Calculated properties

Formula  Space group  Case  Functional  Remark  Result
unsupported ultrathin film of rutile-phase TiO₂ (P42/mnm) consisting of 6 cation planes parallel to (100)  -  2×2 in-plane cell, uptake of 3 HCl per face per 54 Å²  PBEsol on r²SCAN+rVV10 geometries  not checked against measurements  γ_surf (mean of both faces, relative to the crystal and free HCl at 0 K) 0.09 J/m2; average adsorption energy E_ads per HCl molecule, referenced to the clean slab (negative if favourable) -0.815 eV
gaseous Fe(C4H6)(CO)  -  name: (butadiene)(carbonyl)iron  binary-encounter-Bethe (BEB) theory on Hartree-Fock orbitals with an ωB97M-V threshold  not checked against measurements; Hartree-Fock's electronic state may differ from DFT's; spin-contaminated  electron-impact TICS at 50 eV 13.1 Å²; electron-impact TICS at 70 eV 14.3 Å²; electron-impact TICS at 100 eV 14.3 Å²; electron-impact TICS at 200 eV 12.0 Å²; electron-impact TICS at 500 eV 7.45 Å²; electron-impact TICS at 1000 eV 4.63 Å²
β-Si3N4(0001) with 6.0 NH2 and 6.0 NH per nm²  -  S atom (in CH3O3S, which has no bond to the surface; bonded to 3 O and C; accepting an H bond from N) of reacted MeSO3H (split into CH3O3S (with no bond to the surface) and H (on N)), coverage 0.67 per nm²  r²SCAN ΔSCF on r²SCAN+rVV10 geometries  its lab check passed, but had no case like this; other products may be lower  S 2p3/2 binding energy (referenced to the vacuum level of the adsorbate-free surface, calibrated to one measured line) 171.76 eV
clean W(110) vs. a-Si₃N₄ bearing 4.3 NH₂/nm² and 4.3 NH/nm²  -  initial uptake of HfCl4 after the inhibitor pyrrole (100 Pa; a full layer wherever it stays), at 10 Pa precursor  transition-state theory on optB88-vdW//r²SCAN+rVV10 (no better than guessing on published processes)  r2SCAN+rVV10 missed its lab check on sticking probabilities; first steps on ideal surfaces, not a film's selectivity; one patch of a glass that a learned potential made; the slab has a lower form; this approach missed its lab check on selectivity; uptake on Si3N4 is rough; uptake on W(110) may be too low  base-10 logarithm of the uptake rate on W(110) relative to Si₃N₄ at 150 °C -14.1; base-10 logarithm of the uptake rate on W(110) relative to Si₃N₄ at 250 °C -12.5; base-10 logarithm of the uptake rate on W(110) relative to Si₃N₄ at 350 °C -11.3
a-InGaO (In:Ga = 3:1)  -  Ga atom (neighbours O at 1.82, 1.85, 1.85 and 1.93 Å; nearest metal In at 3.16 Å), pristine structure from quench run 3  r²SCAN ΔSCF  not checked against measurements; a learned potential made the glass  Ga 2p core-level binding energy shift relative to the Ga average in the defect-free film 0.06 eV
Σ3 (110) twist grain boundary in fcc Rh  -  -  GGA-PBEsol  the same calculation in r2SCAN missed its lab check  grain-boundary energy, γ_GB 1.370 J/m2
Ru  -  migration of the W_Ru–V_Ru pair, path: the lowest for long-range travel  r²SCAN  a rival form or path lies close; the same calculation in PBEsol missed its lab check  lowest principal value of the migration dipole tensor, P_saddle − ⟨P_ground⟩ with the ground state averaged over its orientations (positive when it dilates the lattice) 1.6 eV; second-largest eigenvalue of the migration dipole tensor P_sad − ⟨P_gs⟩, ground state averaged over its orientations, positive sign for dilation 6.7 eV; maximum eigenvalue of the elastic dipole difference P_saddle − ⟨P_gs⟩, with ⟨ ⟩ the average over orientations (positive = expansive) 10.4 eV
dissociative (e,2e) reaction of gas-phase NiHBr leading to neutral NiH and the Br⁺ ion  -  -  CCSD(T)//ωB97X-D3(BJ)  not checked against measurements  thermodynamic energy threshold E_thr at 0 K 14.48 eV
Si4O5N2 on Si(001)  -  Si atom (bonded to 1 H at 1.57 Å and 3 Si at 2.39 to 2.44 Å; bonded to the added H; 1.5 Å into the Si from the interface) at interstitial H (charge -1; 0.7 Å into the Si from the interface) in a stack  r²SCAN ΔSCF on HSE06 geometries  atoms' shifts narrowly missed their lab check; one small model of the interface; the frozen core made Si's shifts 12% too large in test molecules  XPS binding-energy shift of Si 2p from the same atom's defect-free value -0.46 eV
AlHCl₂/Cu(111) adsorption system  -  -  rev-vdW-DF2  this method missed its lab check on binding energies  free energy of adsorption with harmonic vibrational contributions at 200 °C and 10 Pa -0.20 eV; free energy of adsorption with harmonic vibrational contributions at 300 °C and 10 Pa 0.04 eV; free energy of adsorption with harmonic vibrational contributions at 400 °C and 10 Pa 0.29 eV
TiN(111), with a full layer of O in the places of the next N, and H on one O in three  -  C atom (in C4H8O; bonded to 3 H and C) of reacted butanal (turned into C4H9O2 (with OH from the slab, on Ti)), coverage 1.08 per nm²  RPBE ΔSCF on r²SCAN+rVV10 geometries  not checked against measurements; an idealized termination; other products may be lower; the hole is probably overscreened in this small cell  core-level C 1s binding-energy shift (relative to C bonded to 3 H and C in gaseous butanal, after adding the adsorbate-free surface's work function) -1.86 eV
isolated slab with 6 metal-atom layers built from bulk ferroelectric Pca21 Hf₀.₅Zr₀.₅O₂ in the (100) orientation  -  P ∥ c, alt. Hf/Zr planes, O swapped for 2 F on both sides, 1× per side per 26 Å²  r²SCAN+rVV10  not checked against measurements  interlayer relaxation between cation layers 1 and 2 relative to the bulk (numbered from the positive polar surface) 0.4 %; interlayer relaxation between cation layers 2 and 3 relative to the bulk (numbered from the positive polar surface) 0.3 %; interlayer relaxation between cation layers 3 and 4 relative to the bulk (numbered from the positive polar surface) 0.2 %; interlayer relaxation between cation layers 4 and 5 relative to the bulk (numbered from the positive polar surface) 0.3 %; interlayer relaxation between cation layers 5 and 6 relative to the bulk (numbered from the positive polar surface) 0.4 %
Ir  Fm3̄m, no. 225  substrate-free layer, 0.68 nm thick, parallel to the (110) plane, thickness: 5 atomic layers, top-side adsorbate: ordered N at 9.5 atoms/nm², temperature: 300 K, transport direction: [001]  PBEsol on rescaled r²SCAN geometries  not checked against measurements  ballistic-limit G/W (chemical potential shift Δμ = -0.2 eV) 7.55 G₀/nm; ballistic-limit G/W (chemical potential shift Δμ = -0.1 eV) 9.39 G₀/nm; ballistic-limit G/W (chemical potential shift Δμ = +0.1 eV) 8.26 G₀/nm; ballistic-limit G/W (chemical potential shift Δμ = +0.2 eV) 7.78 G₀/nm
excess Mg atom in non-crystalline Ta₅₀N₃₂O₁₈  -  seeded in the largest open-volume sites and relaxed, site-averaged  RPBE on r²SCAN geometries  the same calculation in r2SCAN missed its lab check; a learned potential made the glass; some hops don't start from their lowest state; a lower path may be missing; the glass settled further at some sites; single hops understate the barrier to diffusion  min E_m (single hop) 1.24 eV; E_sol at the saddle point of the easiest hop, referenced to bulk Mg 0.42 eV
amorphous InGaZnO₄ generated with a cooling rate of 270 K/ps  -  O atom (bonded to 2 In and 2 Zn at 1.99 to 2.12 Å), pristine structure from quench run 6  r²SCAN with semicore states  such values missed their lab check; a learned potential made the glass; the sign means little, as η is near 1  C_Q(¹⁷O) -2.62 MHz
β-brass (CuZn)  Pm-3m  r2SCAN structure  r²SCAN + Boltzmann transport with a constant mean free path  this method missed its lab check  ordinary Hall effect (OHE) coefficient at 295 K (weak field, negative for electrons) 0.447 ×10⁻¹⁰ m³/C
gas-phase dissociative electron attachment e⁻ + VO(OiPr)2 → V(OiPr)2 + O⁻  -  -  PBE0-D3(BJ)//ωB97X-D3(BJ)  not checked against measurements  thermodynamic energy threshold E_thr at 0 K 4.37 eV
amorphous In-Ga-Zn-O (In:Ga:Zn = 1:2:1)  -  O atom (bonded to 3 In and 1 Zn; 3.06 Å from the defect) at interstitial H (charge +1; as a hydroxyl; nearest metals Ga at 2.4 Å, In at 2.6 Å, In at 2.7 Å, In at 2.9 Å and In at 3.0 Å)  HSE06 on r²SCAN geometries  such values missed their lab check; a learned potential made the glass  C_Q(¹⁷O) -3.36 MHz
the gas-phase dissociation MoO2(OH)⁻ → MoO2⁻ + OH  -  -  ωB97M-V//ωB97X-D3(BJ)  not checked against measurements  dissociation energy at 0 K 4.75 eV
NHN/Mo(111) adsorption system  -  -  rev-vdW-DF2  -  net adsorbate charge (Bader partitioning of the electron density) -1.41 e; ΔWF on adsorption, 1.2 nm² per adsorbate -0.24 eV; maximum harmonic vibrational wavenumber of the adsorbate 3233 1/cm
H_i in a-In-Ga-Zn-O (In:Ga:Zn = 1:1:2)  -  number of atoms: 162, sample index: 4  HISS + transition-state theory with r²SCAN prefactors  a learned potential made the glass; the activation energy is too high, to judge by measurements  log10 D (cm²/s) at 400 °C, E_F at the CBM, with trapping in charge state -1 -13.1
amorphous In-Ga-Zn-O (In:Ga:Zn = 10:1:1)  -  Ga atom (bonded to 4 O; 2.74 Å from the defect) at interstitial H (charge +1; as a hydroxyl; nearest metals In at 2.5 Å, In at 2.7 Å, Ga at 2.7 Å, In at 2.8 Å and In at 2.9 Å)  LAK on r²SCAN geometries  such values missed their lab check; a learned potential made the glass; includes a lasting rearrangement of the glass  ⁷¹Ga quadrupolar coupling constant C_Q -15.1 MHz
wurtzite GaN with Mg on 12.5% of the cation sites and Hf on 12.5% of the cation sites  -  stress-free, one quasi-random Ga36Mg6Hf6N48 cell, single domain  DFT-LDA  not checked against measurements  piezoelectric tensor element e33 1.60 C/m²; piezoelectric tensor element e31 -0.57 C/m²; piezoelectric tensor element e15 -0.29 C/m²; e31,f -1.25 C/m²
low quartz (O₂Si)  -  Znᵢ, most stable configuration on the diffusion path  HSE  not checked against measurements  lowest principal value of the force dipole tensor at defect charge q = +2, Fermi level at the top of the valence band (positive when it dilates the crystal) -1.3 eV; intermediate principal value of the elastic dipole tensor (positive = expansive) for charge state +2, Fermi level at the VBM -0.1 eV; largest elastic dipole eigenvalue at charge +2, Fermi energy at the valence-band maximum (positive if the lattice expands) 3.4 eV
the aqueous cleavage of the Si-N bond of Si(NH2)2F-NHSiH3 (a cluster model of silicon nitride) by acid hydrolysis with H3O⁺  -  1 further explicit water, etchant at 1 mol/L, associative path  DLPNO-CCSD(T)/CBS//B3LYP-D4 plus ωB97M-V/SMD solvation  this method missed its lab check; with so few waters the separated reactants lie too high, so the etchant seems too reactive  Gibbs free energy change for forming the third intermediate (adduct) from the isolated reactants at 25 °C -119.2 kJ/mol; ΔG(TS4) vs. separated reactants (Si–N cleavage, 25 °C) -100.3 kJ/mol; Gibbs free energy change from the separated reactants to the product complex at 25 °C -131.8 kJ/mol
gaseous SiOCl(OH)  -  name: chloro(hydroxo)oxosilicon  CCSD(T)//ωB97X-D3(BJ)  not checked against measurements  ionisation energy (vertical) 11.26 eV; IP_ad 10.63 eV; EA_v 0.22 eV; electron affinity E(optimized neutral) − E(optimized anion) 1.20 eV; first VDE of the corresponding monoanion 2.55 eV
amorphous HfO₂ with a surface OH density of 6.7 nm⁻²  -  surface O atom (bonded to H and Hf, and to Mo of the adsorbate; accepting an H bond from O; 1.8 Å below the adsorbate-free surface's top heavy atom) beside the adsorbed product of the step O-H* + MoO2Cl2 → O-MoO2Cl* + HCl, at a coverage of 0.84/nm²  r²SCAN+rVV10  one small patch, and a learned potential made the glass; the product may have lower forms  bond distance R(O–H) 0.97 angstrom; bond distance R(O–Hf) 2.21 angstrom; O–Mo bond length to the adsorbate 2.12 angstrom; H···A contact length of the accepted hydrogen bond (D = O) 2.18 angstrom
CSi  P6₃mc, no. 186  single-layer Shockley stacking fault, (3,1) in Zhdanov's notation, in the (0001) plane, 4H structure, Zhdanov numbers read going to the Si-terminated face, +3% strain perpendicular to the plane (tension positive), mechanical work at that constant stress taken into account  LDA on r²SCAN geometries  -  electron potential-energy step across the fault, towards the cation face -0.002 eV
second transition state (TS2) in the mechanism by which HF cleaves the Si–Ge bond of Si(GeH₃)₂F-GeH₃ (a cluster representing SiGe) in water  -  3 further explicit waters, etchant at 1 mol/L, associative path; at this point: Si-Ge breaks and H transfer  B3LYP-D4/C-PCM  -  internuclear distance of the scissile Si–Ge bond to the leaving group 3.155 angstrom; imaginary frequency magnitude 80 1/cm
Ni adatom on free-standing 1H-WSe₂ monolayer with a W monovacancy  -  -  HSE06+rVV10 on r²SCAN+rVV10 geometries  the same calculation in r2SCAN+rVV10 missed its lab check  adsorption energy at the most stable site, relative to the isolated atom (positive = bound) 6.42 eV; ΔE_min (ref. adatom on pristine sheet) -4.64 eV
nitrogen-doped polar orthorhombic HfO₂ (space group Pca2_1), N on 3.12% of anion sites, compensating V_O on 1.56% of O sites  -  Hf₃₂O₆₁N₂ supercell, +2% biaxial strain in the (111) film plane  DFT-LDA  not checked against measurements  average clamped static dielectric constant 23.1; through-thickness static dielectric constant at fixed strain 21.4; average high-frequency dielectric constant ε_∞ 5.23; ε_a at fixed strain (static, long axis) 20.6; κ along b (static, fixed strain) 24.8; clamped static relative permittivity along the polar axis c 24.0
Ge(100)-(2×1), with one H on each dimer atom  -  C atom (in C9H24HfN3; bonded to 2 H, N and C; one of 3 alike) of the adsorbed product of the step Ge-H* + Hf(NEtMe)4 → Ge-Hf(NEtMe)3* + HNEtMe, coverage 0.78 per nm²  HSE06 ΔSCF on r²SCAN+rVV10 geometries  not checked against measurements; the product may have lower forms  ΔBE(C 1s) vs. gas-phase TEMAHf (reference C bonded to 2 H, N and C) -0.23 eV